Calculated properties

a-InGaO (In:Ga = 1:2), O atom (bonded to 1 In and 2 Ga; 3.46 Å from the defect) at interstitial H (charge +1; as a hydroxyl; nearest metals Ga at 2.4 Å, In at 2.5 Å, Ga at 2.6 Å, In at 2.7 Å and Ga at 2.8 Å) by DFT (r2SCAN) (remark: not checked against measurements; a learned potential made the glass; without the cell's charged background, about 0.2 eV higher per unit of positive charge; with the core hole its sign may differ) → initial-state O 1s binding energy relative to the average for oxygen in the defect-free film -0.32 eV, initial-state O 1s core-level shift (CLS) from the same atom's binding energy in the pristine structure 0.08 eV
amorphous indium gallium zinc oxide with an atomic ratio of In:Ga:Zn = 2:1:2, O atom (bonded to 2 In and 2 Zn; 3.43 Å from the defect) at interstitial H (charge +1; as a hydroxyl; nearest metals Zn at 2.4 Å, Zn at 2.5 Å, In at 2.8 Å, Ga at 3.0 Å and In at 3.1 Å) by DFT (r2SCAN) (remark: not checked against measurements; a learned potential made the glass; without the cell's charged background, about 0.2 eV higher per unit of positive charge; with the core hole its sign may differ) → initial-state O 1s binding energy relative to the average for oxygen in the defect-free film 0.13 eV, initial-state O 1s core-level shift (CLS) from the same atom's binding energy in the pristine structure 0.20 eV
amorphous form of InGaZnO<sub>4</sub>, O atom (bonded to 2 In and 2 Zn; 2.93 Å from the defect) at interstitial H (charge -1; as a hydroxyl; nearest metals Zn at 2.4 Å, Zn at 2.4 Å, Zn at 2.4 Å, Zn at 2.9 Å and Zn at 3.0 Å) by DFT (r2SCAN) (remark: not checked against measurements; a learned potential made the glass; metals trap two of the electrons, and in HSE06 such forms are almost never as stable as charge +1; includes a lasting rearrangement of the glass; without the cell's charged background, about 0.2 eV higher per unit of positive charge; with the core hole its sign may differ) → initial-state O 1s binding energy relative to the average for oxygen in the defect-free film -0.09 eV, initial-state O 1s core-level shift (CLS) from the same atom's binding energy in the pristine structure 0.00 eV
amorphous indium gallium zinc oxide with an atomic ratio of In:Ga:Zn = 5:1:6, O atom (bonded to 1 In and 3 Zn; 3.40 Å from the defect) at an O vacancy holding one H (charge -1; as H on metal; the missing O was bonded to 1 In, 1 Ga and 2 Zn; nearest metals Zn at 1.9 Å, Ga at 1.9 Å, In at 2.2 Å, Zn at 2.3 Å and Zn at 3.4 Å) by DFT (r2SCAN) (remark: not checked against measurements; a learned potential made the glass; it may ionize in a larger cell; metals trap two of the electrons, and in HSE06 such forms are almost never as stable as charge +1; without the cell's charged background, about 0.2 eV higher per unit of positive charge; with the core hole its sign may differ) → initial-state O 1s binding energy relative to the average for oxygen in the defect-free film 0.33 eV, initial-state O 1s core-level shift (CLS) from the same atom's binding energy in the pristine structure -0.10 eV
amorphous indium gallium zinc oxide with an atomic ratio of In:Ga:Zn = 3:1:2, O atom (bonded to 3 In and 1 Zn; 3.02 Å from the defect) at an O vacancy holding two H (charge 0; as two H on metals; the missing O was bonded to 2 In and 1 Ga; nearest metals In at 1.8 Å, Ga at 2.1 Å, In at 2.4 Å, Ga at 3.1 Å and Zn at 3.4 Å) by DFT (r2SCAN) (remark: not checked against measurements; a learned potential made the glass; includes a lasting rearrangement of the glass; with the core hole its sign may differ) → initial-state O 1s binding energy relative to the average for oxygen in the defect-free film 0.40 eV, initial-state O 1s core-level shift (CLS) from the same atom's binding energy in the pristine structure 0.11 eV
amorphous indium gallium zinc oxide with an atomic ratio of In:Ga:Zn = 2:1:3, O atom (bonded to 3 In and 1 Zn; 2.68 Å from the defect) at an O vacancy (charge 0; the missing O was bonded to 1 In and 2 Zn; nearest metals In at 1.2 Å, Zn at 2.3 Å, Zn at 2.4 Å, In at 3.0 Å and Zn at 3.1 Å) by DFT (r2SCAN) (remark: not checked against measurements; a learned potential made the glass; includes a lasting rearrangement of the glass; with the core hole its sign may differ) → initial-state O 1s binding energy relative to the average for oxygen in the defect-free film -0.15 eV, initial-state O 1s core-level shift (CLS) from the same atom's binding energy in the pristine structure -0.11 eV
amorphous indium gallium zinc oxide with an atomic ratio of In:Ga:Zn = 2:1:1, O atom (bonded to 3 In and 1 Zn; 3.96 Å from the defect) at interstitial H (charge +1; as a hydroxyl; nearest metals Zn at 2.3 Å, Zn at 2.3 Å, In at 2.6 Å, Ga at 2.8 Å and In at 3.0 Å) by DFT (r2SCAN) (remark: not checked against measurements; a learned potential made the glass; without the cell's charged background, about 0.2 eV higher per unit of positive charge; with the core hole its sign may differ) → initial-state O 1s binding energy relative to the average for oxygen in the defect-free film 0.17 eV, initial-state O 1s core-level shift (CLS) from the same atom's binding energy in the pristine structure 0.15 eV
amorphous indium gallium zinc oxide with an atomic ratio of In:Ga:Zn = 3:1:1, O atom (bonded to 4 In; to 3 In and 1 Ga without the defect; 2.18 Å from the defect) at an O vacancy holding one H (charge -1; as H on metal; the missing O was bonded to 3 In and 1 Ga; nearest metals Ga at 1.4 Å, In at 2.0 Å, In at 2.5 Å, In at 3.6 Å and Ga at 3.9 Å) by DFT (r2SCAN) (remark: not checked against measurements; a learned potential made the glass; metals trap two of the electrons, and in HSE06 such forms are almost never as stable as charge +1; without the cell's charged background, about 0.2 eV higher per unit of positive charge; with the core hole its sign may differ) → initial-state O 1s binding energy relative to the average for oxygen in the defect-free film -0.25 eV, initial-state O 1s core-level shift (CLS) from the same atom's binding energy in the pristine structure -0.24 eV
amorphous indium gallium zinc oxide with an atomic ratio of In:Ga:Zn = 3:2:1, O atom (bonded to 3 In and 1 Zn; 3.87 Å from the defect) at interstitial H (charge +1; as a hydroxyl; nearest metals In at 2.6 Å, Ga at 2.6 Å, In at 2.8 Å, In at 3.1 Å and In at 3.1 Å) by DFT (r2SCAN) (remark: not checked against measurements; a learned potential made the glass; includes a lasting rearrangement of the glass; without the cell's charged background, about 0.2 eV higher per unit of positive charge; with the core hole its sign may differ) → initial-state O 1s binding energy relative to the average for oxygen in the defect-free film 0.11 eV, initial-state O 1s core-level shift (CLS) from the same atom's binding energy in the pristine structure -0.08 eV
amorphous indium gallium zinc oxide with an atomic ratio of In:Ga:Zn = 1:3:2, O atom (bonded to 1 In and 2 Ga; 3.94 Å from the defect) at an O vacancy (charge 0; the missing O was bonded to 1 Ga and 3 Zn; nearest metals Zn at 1.4 Å, Ga at 1.6 Å, Zn at 2.0 Å, Zn at 2.0 Å and Ga at 3.1 Å) by DFT (r2SCAN) (remark: not checked against measurements; a learned potential made the glass; with the core hole its sign may differ) → initial-state O 1s binding energy relative to the average for oxygen in the defect-free film 0.04 eV, initial-state O 1s core-level shift (CLS) from the same atom's binding energy in the pristine structure 0.03 eV
amorphous indium gallium zinc oxide with an atomic ratio of In:Ga:Zn = 4:2:3, O atom (bonded to 1 In, 1 Ga and 1 Zn; 3.12 Å from the defect) at an O vacancy holding one H (charge +1; as H on metal; the missing O was bonded to 2 In and 2 Zn; nearest metals Zn at 1.8 Å, Zn at 1.9 Å, In at 2.0 Å, In at 2.6 Å and In at 3.7 Å) by DFT (r2SCAN) (remark: not checked against measurements; a learned potential made the glass; without the cell's charged background, about 0.2 eV higher per unit of positive charge; with the core hole its sign may differ) → initial-state O 1s binding energy relative to the average for oxygen in the defect-free film -0.22 eV, initial-state O 1s core-level shift (CLS) from the same atom's binding energy in the pristine structure 0.07 eV
amorphous indium gallium zinc oxide with an atomic ratio of In:Ga:Zn = 2:2:1, O atom (bonded to 1 In, 2 Ga and 1 Zn; 3.29 Å from the defect) at interstitial H (charge -1; as H on metal; nearest metals Zn at 1.6 Å, In at 2.0 Å, In at 3.3 Å, Ga at 3.4 Å and In at 3.6 Å) by DFT (r2SCAN) (remark: not checked against measurements; a learned potential made the glass; usually not the lowest form at this charge; includes a lasting rearrangement of the glass; without the cell's charged background, about 0.2 eV higher per unit of positive charge; with the core hole its sign may differ) → initial-state O 1s binding energy relative to the average for oxygen in the defect-free film -0.43 eV, initial-state O 1s core-level shift (CLS) from the same atom's binding energy in the pristine structure -0.02 eV
amorphous indium gallium zinc oxide with an atomic ratio of In:Ga:Zn = 10:1:1, O atom (bonded to 2 In, 1 Ga and 1 Zn; 3.18 Å from the defect) at interstitial H (charge -1; as H on metal; nearest metals In at 1.8 Å, In at 2.0 Å, Ga at 3.2 Å, In at 3.3 Å and Zn at 3.5 Å) by DFT (r2SCAN) (remark: not checked against measurements; a learned potential made the glass; usually not the lowest form at this charge; without the cell's charged background, about 0.2 eV higher per unit of positive charge; with the core hole its sign may differ) → initial-state O 1s binding energy relative to the average for oxygen in the defect-free film -0.17 eV, initial-state O 1s core-level shift (CLS) from the same atom's binding energy in the pristine structure 0.06 eV
a-InGaO (In:Ga = 1:5), O atom (bonded to 3 Ga; 2.98 Å from the defect) at an O vacancy (charge 0; the missing O was bonded to 3 Ga; nearest metals Ga at 1.5 Å, Ga at 1.8 Å, Ga at 2.1 Å, Ga at 3.2 Å and Ga at 3.5 Å) by DFT (r2SCAN) (remark: not checked against measurements; a learned potential made the glass; with the core hole its sign may differ) → initial-state O 1s binding energy relative to the average for oxygen in the defect-free film 0.55 eV, initial-state O 1s core-level shift (CLS) from the same atom's binding energy in the pristine structure 0.35 eV
a-InGaO (In:Ga = 1:1), O atom (bonded to 2 In and 1 Ga; 2.71 Å from the defect) at interstitial H (charge +1; as a hydroxyl; nearest metals In at 2.6 Å, Ga at 2.8 Å, In at 2.8 Å, Ga at 3.0 Å and Ga at 3.0 Å) by DFT (r2SCAN) (remark: not checked against measurements; a learned potential made the glass; without the cell's charged background, about 0.2 eV higher per unit of positive charge; with the core hole its sign may differ) → initial-state O 1s binding energy relative to the average for oxygen in the defect-free film -0.16 eV, initial-state O 1s core-level shift (CLS) from the same atom's binding energy in the pristine structure 0.21 eV
amorphous indium gallium zinc oxide with an atomic ratio of In:Ga:Zn = 1:2:1, O atom (of a hydroxyl; neighbours Ga at 2.05 Å (which has 5 O), Ga at 2.20 Å (4 O), In at 2.40 Å (7 O); H at 0.984 Å; 0.98 Å from the defect) at interstitial H (charge -1; as a hydroxyl; nearest metals Ga at 2.5 Å, Ga at 2.6 Å, Ga at 2.6 Å, Ga at 2.6 Å and In at 2.6 Å) by DFT (r2SCAN) (remark: not checked against measurements; a learned potential made the glass; metals trap two of the electrons, and in HSE06 such forms are almost never as stable as charge +1; without the cell's charged background, about 0.2 eV higher per unit of positive charge; with the core hole its sign may differ) → initial-state O 1s binding energy relative to the average for oxygen in the defect-free film -0.02 eV, initial-state O 1s core-level shift (CLS) from the same atom's binding energy in the pristine structure 0.20 eV